When the gas-phase dissociation Al(vinyl)Cl2 → Al(vinyl)Cl + Cl is calculated with PBE0-D3(BJ)//ωB97X-D3(BJ) (remark: not checked against measurements), the bond dissociation energy at 0 K is 4.99 eV.
We ran DFT-r2SCAN on O-doped Σ9 (221)[1-10] symmetric tilt grain boundary of fcc Ir (one segregated atom for every 0.89 nm² of boundary) (remark: only its sign was checked against measurements) and found that its Rice-Wang embrittlement energy per solute atom, signed negative for embrittlers and positive for cohesion enhancers, solute not redistributed after cleavage is -2.72 eV and its change in work of separation per unit area (solute left in its as-cleaved position) is -0.49 J/m2.
When the etch step (*N)2(*NH)Si(NH2) + HBr(g) → (*N)2(*NH)SiBr + NH3(g) (HBr replacing NH2) on β-Si3N4(0001) with 6.0 × 10^14 cm⁻² NH2 and 6.0 × 10^14 cm⁻² NH (A = 1.50 nm² per surface cell) is calculated with r2SCAN+rVV10, the zero-point contribution to the reaction energy with reactants and products both at infinite separation is 0.06 eV.
When B_i in arsenic triselenide (As2Se3) (space group C2/m) is calculated with DD-RSH-CAM (remark: a charge may not be stable; a lower state may be missing; this method missed its lab check), the (3+/+) thermodynamic transition level above the valence band edge is 0.25 eV, the (3+/+) thermodynamic transition level below the conduction band edge is 0.69 eV, the (+/3-) thermodynamic transition level above the valence band edge is 0.79 eV and the (+/3-) thermodynamic transition level below the conduction band edge is 0.14 eV.
When a Zn atom (bonded to 4 O; 3.57 Å from the defect) at an O vacancy holding one H (charge -1; as H on metal; the missing O was bonded to 1 In and 2 Ga; nearest metals Ga at 1.5 Å, In at 1.6 Å, Ga at 2.3 Å, Ga at 3.3 Å and Zn at 3.6 Å) in amorphous In-Ga-Zn oxide (In:Ga:Zn = 1:4:1) is calculated with HSE06 on r2SCAN geometries (remark: such values missed their lab check; a learned potential made the glass; metals trap two of the electrons, and in HSE06 such forms are almost never as stable as charge +1), the ⁶⁷Zn quadrupole coupling constant (C_Q) is 31.4 MHz.
When the reaction MoO2Cl2 → MoO2Cl2* (between the inhibitors) at a full inhibitor layer of (dimethylamino)trimethylsilane (bound by SiMe3(NMe2) → SiC5H14N* + ½ H2; 1.9 per nm²) on bare Ru(0001) surface (slab cell with a surface area of 1.57 nm²) is calculated with optB88-vdW//r2SCAN+rVV10 (remark: not checked against measurements; the inhibitors move aside, over an unknown barrier), the energy of the adsorbed products relative to the separated reactants is -2.23 eV.
When gaseous Mo(NtBu)Br⁺ (triplet, cation of: bromo(tert-butylimido)molybdenum) is calculated with PBE0-D3(BJ)//ωB97X-D3(BJ) (remark: the singlet is spin-contaminated, so the true gap is probably about twice this), the E(singlet) − E(triplet) is 0.36 eV.
We ran DFT-r2SCAN on Ti_Mo in molybdenum mononitride (MoN) (space group Pnma) (chemical potentials bounded by the elemental phases or spontaneous vacancy formation, competing compounds not considered) (remark: not checked against measurements; the perfect host can distort, which makes this less sure) and found that its Ti impurity formation energy in the Mo-rich limit, referenced to bulk Ti is -2.46 eV and its Ti impurity formation energy in the N-rich limit, referenced to bulk Ti is -3.49 eV.
We ran rev-vdW-DF2//r2SCAN+rVV10 on MoCl5 adsorbed on a full inhibitor layer of diethyl disulfide (bound by Et2S2 → 2 C2H5S*; 2.6 per nm²), less one molecule per cell, on bare Mo(110) surface (slab cell with a surface area of 1.54 nm²) (remark: not checked against measurements; the inhibitors move aside, over an unknown barrier) and found that its non-dissociative adsorption energy (negative if bound) is -6.14 eV.
When hexagonal barium titanium sulfide (space group P63/mmc) (r2SCAN lattice parameters and atomic positions) is calculated with r2SCAN + spin-orbit coupling + Boltzmann transport with a constant mean free path (remark: not checked against measurements; its Fermi surface is small, so slight doping could change this greatly; it has a gap, or nearly one, in some functional, so may be no metal), the orbital MR (B ⊥ I, Bλ = 100 T nm, three-axis average) is 4.8 %, the orbital MR (B ⊥ I, Bλ = 1000 T nm, three-axis average) is 160 %, the ordinary (orbital) longitudinal magnetoresistance averaged over three axes at a field–mean-free-path product of 100 T nm is 1.6 % and the ordinary (orbital) longitudinal magnetoresistance averaged over three axes at a field–mean-free-path product of 1000 T nm is 13 %.
When Al_Te in alpha-tellurium dioxide is calculated with r2SCAN with HSE06 band edges (remark: the host's gap may be too narrow; the carriers probably lie mostly on the host's atoms), the (-/3-) thermodynamic transition level above the valence band edge is 3.12 eV and the (-/3-) thermodynamic transition level below the conduction band edge is 1.05 eV.
We ran rev-vdW-DF2//r2SCAN+rVV10 on the removal of one surface atom as RuCl3(g) on initially clean (110) surface of RuO2 after 7.7 O per nm² have each been replaced by 2 Cl (A = 1.18 nm² per surface cell) (remark: not checked against measurements; a rebuilt layer, which a real surface needn't reach; an upper bound; its electronic state is in doubt) and found that its removal energy of the most easily removed site found, with surface species providing any ligands is 3.56 eV.
When Al(N(CH3)2)* → Al* + N(CH3)2* on Al/Rh-terminated RhAl(110) is calculated with optB88-vdW//rev-vdW-DF2 (remark: this method puts whole depositions too far uphill), the reaction energy at infinite separation of the adsorbed species is 0.84 eV.
We ran HSE06-D3(BJ)//r2SCAN+rVV10 on the reaction O-Zr(NEtMe)3* + H2O → O-Zr(NEtMe)2(OH)* + HNEtMe (co-reactant's ligand exchange; following O-H* + Zr(NEtMe)4 → O-Zr(NEtMe)3* + HNEtMe; the grafted Zr is bonded to one O and one OH of the surface) on OH-covered a-InGaZnO4 with 6.9 OH nm⁻² (lateral cell area of 1.16 nm²) (remark: r2SCAN+rVV10 missed its lab check on barriers; a barrierless path may exist; a lower path may exist; one patch of a glass that a learned potential made) and found that its energy barrier measured from the adsorbed state is 0.33 eV, its saddle-point energy relative to the separated reactants is -0.54 eV, its reverse activation barrier measured from the adsorbed final state is 1.01 eV and its Ea,overall incl. desorption (largest energy increase from any state to a later one) is 0.55 eV.
We ran HSE06-D3(BJ)//r2SCAN+rVV10 on the etch step (*NH)(*O)SiF2 + HF(g) + HF(g) → (*O)SiF3···*NH2 + HF(g) (HF adding across the Si-N back bond, with a second HF as the proton's relay; once the site has reacted with 1 HF) on amorphous Si2N2O with 1.7 NH2, 3.4 OH and 3.4 NH per nm² (at the Si that starts bonded to F at 1.58, F at 1.60, O at 1.62 and N at 1.68 Å, 1.18 nm² cell) (remark: not checked against measurements; its edge-sharing tetrahedra may be unusually reactive; one patch of a glass that a learned potential made; one site of one small amorphous model; the surface is metastable, as it has a lower form) and found that its relative energy of the separated products (separated reactants = 0) is -0.28 eV, its ΔE (separated reactants → adsorbed products) is -0.86 eV and its E_des of the gaseous product is 0.58 eV.
When Ni_B in cubic boron arsenide (space group F-43m) is calculated with r2SCAN with HSE06 band edges (remark: such peaks were too low in GaN; this method missed its lab check on levels), the luminescence band maximum for radiative capture of an electron by the defect with charge 0 is 0.84 eV.
We ran DFT-HSE06 on interstitial H in a stack of monoclinic HfO2(001) between TaN(001) electrodes (8.6 Å from the electrode's outer plane at interface 1, in the monoclinic HfO2, 7.5×10¹³ per cm²) (remark: one site in one model; only one void was searched; not checked against measurements) and found that its E_f(EF,electrode) relative to molecular H2 is 0.19 eV.
When a shorted FeCAP made of (111)-oriented Pca21 Hf0.5Zr0.5O2 and Ru(0001) electrodes (6 cation planes thick, ordered alloy, hcp Ru strained to fit the film, abrupt single-domain model, polarization counted from cubic fluorite, with 1/2 O removed and 1/2 N added for each outermost cation at its top interface, at the bottom electrode) is calculated with PBEsol with a finer k-mesh on r2SCAN+rVV10 geometries (remark: the same calculation in r2SCAN+rVV10 missed its lab check; includes any change in the interface's bonding), the switching-induced shift of the electron injection barrier (P away from minus toward the electrode) is -0.23 eV.
When Al substituting for Sc at the coincidence interface of Al3Sc(111) with two sheets of graphene (a single antisite per 0.87 nm², commensurate at 3:16 surface unit cells, relative rotation 30°, graphene under 1.8% and 1.8% strain) is calculated with rev-vdW-DF2 (remark: the same calculation in r2SCAN missed its lab check; an idealized interface, with no sites tried inside the graphene), the Rice-Wang change in the work of separation per antisite atom (negative if embrittling) (antisite atom on the graphene fracture surface) is 2.83 eV.
When the dissociative attachment process e + SiCl2Br2 → Cl⁻ + SiClBr2 in the gas phase is calculated with ωB97M-V//ωB97X-D3(BJ) (remark: not checked against measurements), the 0 K thermochemical limit for the reaction is 1.03 eV.
We ran r2SCAN+rVV10 on the reaction Hf-O + HCl → Hf-Cl + H-O of one molecule with one Hf-O bond in a-HfSiO4 (reaction at one typical 2.11 Å bond, where the attacked Hf has 6 O ligands and the departing O binds 1 Si and 2 Hf at 92° and 135° to that bond) (remark: this method missed its lab check on reaction energies; a learned potential made the glass; other bonds change too; the search is unsure in glasses with a metal; the attacked bond doesn't fully break) and found that its change in Gibbs free energy on reaction at 1 bar per gaseous species and 25 °C is 1.35 eV, its change in Gibbs free energy on reaction at 1 bar per gaseous species and 400 °C is 1.97 eV and its change in Gibbs free energy on reaction at 1 bar per gaseous species and 900 °C is 2.77 eV.
We ran ωB97M-V/SMD//B3LYP-D4 with no outer waters on the aqueous conversion of [Cu(CH2N5)2(H2O)3] (square pyramidal, doublet, ligand bound by 2 ring N) to [Cu(CH2N5)2(H2O)4] (octahedral, doublet, ligand bound by 2 ring N) (balanced by liquid water; ligand, in any protonation state: 5-aminotetrazolate) (remark: not checked against measurements) and found that its ΔG°(25 °C) is 9.4 kJ mol⁻¹.
When an O vacancy (charge +1; the missing O was bonded to 1 In and 2 Zn; nearest metals In at 1.4 Å, Zn at 2.5 Å, Zn at 2.8 Å, In at 3.0 Å and Zn at 3.2 Å) in amorphous oxide with a metal composition of In:Ga:Zn = 2:1:3 is calculated with DFT-HSE06 (remark: not checked against measurements; a learned potential made the glass), the energy above the average of the two neighbouring charge states (positive values indicate a form that is never stable) is 0.85 eV.
When Ru in place of one Ti atom 2.8 Å below the Si/Ti-terminated C54-TiSi2(131) surface (axes a < b < c) is calculated with RPBE on rescaled rev-vdW-DF2 geometries (remark: the same calculation in rev-vdW-DF2 missed its lab check on pure metals), the substitutional energy of Ru at the Ti site (μ_Ru and μ_Ti from the pure solids) is 0.44 eV and the segregation energy E_seg with respect to the same type of site at a depth of 4.6 Å (negative if this site is favoured) is 0.20 eV.